First-principles data

Crystal & Space group & Functional & Remark & Formation energy [eV/atom] \\
\hline
BiCdKCl$_{6}$ & P312, no. 149 & r2SCAN+SOC & doubtful: it includes the strain energy of another functional's geometry & -1.45 \\